DFT results

tetragonal Mg$_4$AgAu$_2$Bi (P4/mmm); r²SCAN; formation energy from the elements -0.38 eV/atom
hexagonal LiWN$_2$ (P6$_3$/mmc); r²SCAN; formation energy from the elements -0.67 eV/atom